First-principles data

Q: What does r2SCAN+rVV10 give for a polar orthorhombic HfO2(111) thin film (space group Pca2_1) with vanadium-terminated VN(111) top and bottom electrodes shorted together (6 cation planes thick, rock-salt VN strained to fit the film, abrupt single-domain model, polarization counted from cubic fluorite, at the interface that the polarization points away from) (remark: not checked against measurements; the electrode is strained by up to 7.3%; an electrode reconstructed)?
A: The number of contacts per unit area between film O and electrode V atoms is 22.3 per nm², the shortest O(film)–V(electrode) distance is 2.07 Å, the average O–V contact length (O in the film, V in the electrode) is 2.18 Å, the number of contacts per unit area between film Hf and electrode V atoms is 35.7 per nm², the shortest Hf(film)–V(electrode) distance is 2.75 Å and the average Hf–V contact length (Hf in the film, V in the electrode) is 3.29 Å.

Q: What does r2SCAN+rVV10 give for a VN(001)/P4mm-KNbO3(001)/VN(001) capacitor under short-circuit boundary conditions (17 cation planes thick, ending in NbO2, rock-salt VN strained to fit the film, abrupt single-domain model, at the interface that the polarization points toward) (remark: not checked against measurements)?
A: The number of contacts per unit area between film O and electrode V atoms is 12.7 per nm², the shortest O(film)–V(electrode) distance is 2.05 Å, the average O–V contact length (O in the film, V in the electrode) is 2.05 Å, the number of contacts per unit area between film Nb and electrode N atoms is 6.3 per nm², the shortest Nb(film)–N(electrode) distance is 2.21 Å and the average Nb–N contact length (Nb in the film, N in the electrode) is 2.21 Å.